crystal, space group, case, functional, remark, energy of substitution [eV]
Ag5PO4Te, "P4/nmm, no. 129", "Sb_Te center, 1 out of 4", HSE, doubtful: it includes the strain energy of another functional's geometry, 1.1